MoO2BrF + HF → MoO2F2 + HBr (gas-phase protonolysis) was studied in transition-state theory with Eckart tunneling on r2SCAN-D4//ωB97X-D3(BJ) (remark: the same calculation in ωB97M-V missed its lab check on rates), where its log10 of the high-pressure-limit rate constant (cm³ molecule⁻¹ s⁻¹) at 100 °C equals -17.2, its log10 of the high-pressure-limit rate constant (cm³ molecule⁻¹ s⁻¹) at 200 °C equals -16.4, its log10 of the high-pressure-limit rate constant (cm³ molecule⁻¹ s⁻¹) at 300 °C equals -15.8 and its log10 of the high-pressure-limit rate constant (cm³ molecule⁻¹ s⁻¹) at 400 °C equals -15.3. the bimolecular gas-phase abstraction step SiCl3 + WO2Cl2 → SiCl4 + WO2Cl was studied in transition-state theory with Eckart tunneling on r2SCAN-D4//ωB97X-D3(BJ) (remark: not checked against measurements; strong spin-orbit coupling is left out), where its log10 of the high-pressure-limit rate constant (cm³ molecule⁻¹ s⁻¹) at 100 °C equals -18.3, its log10 of the high-pressure-limit rate constant (cm³ molecule⁻¹ s⁻¹) at 200 °C equals -17.7, its log10 of the high-pressure-limit rate constant (cm³ molecule⁻¹ s⁻¹) at 300 °C equals -17.3 and its log10 of the high-pressure-limit rate constant (cm³ molecule⁻¹ s⁻¹) at 400 °C equals -17.0. Within transition-state theory with Eckart tunneling on r2SCAN-D4//ωB97X-D3(BJ), the bimolecular gas-phase abstraction step NH2 + Pt(CH3)2(CO)2 → NH3 + Pt(CH2)(CH3)(CO)2 (remark: not checked against measurements) is found to have a log10 of the high-pressure-limit rate constant (cm³ molecule⁻¹ s⁻¹) at 100 °C of -14.1, a log10 of the high-pressure-limit rate constant (cm³ molecule⁻¹ s⁻¹) at 200 °C of -13.9, a log10 of the high-pressure-limit rate constant (cm³ molecule⁻¹ s⁻¹) at 300 °C of -13.8 and a log10 of the high-pressure-limit rate constant (cm³ molecule⁻¹ s⁻¹) at 400 °C of -13.6. Within transition-state theory with Eckart tunneling on ωB97M-V//ωB97X-D3(BJ), the gas-phase abstraction Ru(C2H5)Cp(CO)2 + O → Ru(C2H4)Cp(CO)2 + OH (remark: not checked against measurements) is found to have a log10 of the high-pressure-limit rate constant (cm³ molecule⁻¹ s⁻¹) at 100 °C of -13.0, a log10 of the high-pressure-limit rate constant (cm³ molecule⁻¹ s⁻¹) at 200 °C of -12.9, a log10 of the high-pressure-limit rate constant (cm³ molecule⁻¹ s⁻¹) at 300 °C of -12.7 and a log10 of the high-pressure-limit rate constant (cm³ molecule⁻¹ s⁻¹) at 400 °C of -12.6. Ga(CH3)2Cl + HCl → Ga(CH3)Cl2 + CH4 (gas-phase protonolysis) was studied in transition-state theory with Eckart tunneling on PBE0-D3(BJ)//ωB97X-D3(BJ) (remark: the same calculation in ωB97M-V missed its lab check on rates), where its log10 of the high-pressure-limit rate constant (cm³ molecule⁻¹ s⁻¹) at 100 °C equals -16.8, its log10 of the high-pressure-limit rate constant (cm³ molecule⁻¹ s⁻¹) at 200 °C equals -16.0, its log10 of the high-pressure-limit rate constant (cm³ molecule⁻¹ s⁻¹) at 300 °C equals -15.5 and its log10 of the high-pressure-limit rate constant (cm³ molecule⁻¹ s⁻¹) at 400 °C equals -15.0. Within transition-state theory with Eckart tunneling on CCSD(T)//ωB97X-D3(BJ), the gas-phase ligand-exchange reaction RuOF4 + BCl3 → RuOClF3 + BCl2F (remark: not checked against measurements; part of the path wasn't followed, so the barrier may be higher; its basis overbinds saddles with such heavy atoms, so the barrier is probably too low) is found to have a log10 of the high-pressure-limit rate constant (cm³ molecule⁻¹ s⁻¹) at 100 °C of -17.1, a log10 of the high-pressure-limit rate constant (cm³ molecule⁻¹ s⁻¹) at 200 °C of -16.6, a log10 of the high-pressure-limit rate constant (cm³ molecule⁻¹ s⁻¹) at 300 °C of -16.1 and a log10 of the high-pressure-limit rate constant (cm³ molecule⁻¹ s⁻¹) at 400 °C of -15.8. the gas-phase protolysis Hf(N(CH3)2)4 + CH3OH → Hf(N(CH3)2)3(CH3O) + HN(CH3)2 was studied in transition-state theory with Eckart tunneling on PW6B95-D3(BJ)//ωB97X-D3(BJ) (remark: the same calculation in ωB97M-V missed its lab check on rates; overstated, as the saddle lies below the reactants), where its log10 of the high-pressure-limit rate constant (cm³ molecule⁻¹ s⁻¹) at 100 °C equals -10.6, its log10 of the high-pressure-limit rate constant (cm³ molecule⁻¹ s⁻¹) at 200 °C equals -11.5, its log10 of the high-pressure-limit rate constant (cm³ molecule⁻¹ s⁻¹) at 300 °C equals -12.0 and its log10 of the high-pressure-limit rate constant (cm³ molecule⁻¹ s⁻¹) at 400 °C equals -12.4. the gas-phase ligand-exchange reaction GaF3 + SiH(CH3)3 → GaHF2 + SiF(CH3)3 was studied in transition-state theory with Eckart tunneling on r2SCAN-D4//ωB97X-D3(BJ) (remark: not checked against measurements; overstated, as the saddle lies below the reactants), where its log10 of the high-pressure-limit rate constant (cm³ molecule⁻¹ s⁻¹) at 100 °C equals -10.8, its log10 of the high-pressure-limit rate constant (cm³ molecule⁻¹ s⁻¹) at 200 °C equals -11.5, its log10 of the high-pressure-limit rate constant (cm³ molecule⁻¹ s⁻¹) at 300 °C equals -12.0 and its log10 of the high-pressure-limit rate constant (cm³ molecule⁻¹ s⁻¹) at 400 °C equals -12.3. Within transition-state theory with Eckart tunneling on CCSD(T)//ωB97X-D3(BJ), SnClI3 + HI → SnI4 + HCl (gas-phase protonolysis) (remark: the same calculation in ωB97M-V missed its lab check on rates; its basis overbinds saddles with such heavy atoms, so the barrier is probably too low) is found to have a log10 of the high-pressure-limit rate constant (cm³ molecule⁻¹ s⁻¹) at 100 °C of -25.3, a log10 of the high-pressure-limit rate constant (cm³ molecule⁻¹ s⁻¹) at 200 °C of -22.8, a log10 of the high-pressure-limit rate constant (cm³ molecule⁻¹ s⁻¹) at 300 °C of -21.2 and a log10 of the high-pressure-limit rate constant (cm³ molecule⁻¹ s⁻¹) at 400 °C of -20.0. the gas-phase protolysis TaH3Cp2 + CH3SH → TaH3(CH3S)Cp + CpH was studied in transition-state theory with Eckart tunneling on PBE0-D3(BJ)//ωB97X-D3(BJ) (remark: the same calculation in ωB97M-V missed its lab check on rates; part of the path wasn't followed, so the barrier may be higher), where its log10 of the high-pressure-limit rate constant (cm³ molecule⁻¹ s⁻¹) at 100 °C equals -35.5, its log10 of the high-pressure-limit rate constant (cm³ molecule⁻¹ s⁻¹) at 200 °C equals -31.0, its log10 of the high-pressure-limit rate constant (cm³ molecule⁻¹ s⁻¹) at 300 °C equals -28.0 and its log10 of the high-pressure-limit rate constant (cm³ molecule⁻¹ s⁻¹) at 400 °C equals -25.9. the protolysis reaction ZrCl4(g) + CH3CH(CH3)OH(g) → Zr(CH3CH(CH3)O)Cl3(g) + HCl(g) was studied in transition-state theory with Eckart tunneling on ωB97M-V//ωB97X-D3(BJ) (remark: this method missed its lab check on rates), where its log10 of the high-pressure-limit rate constant (cm³ molecule⁻¹ s⁻¹) at 100 °C equals -13.9, its log10 of the high-pressure-limit rate constant (cm³ molecule⁻¹ s⁻¹) at 200 °C equals -14.1, its log10 of the high-pressure-limit rate constant (cm³ molecule⁻¹ s⁻¹) at 300 °C equals -14.2 and its log10 of the high-pressure-limit rate constant (cm³ molecule⁻¹ s⁻¹) at 400 °C equals -14.2.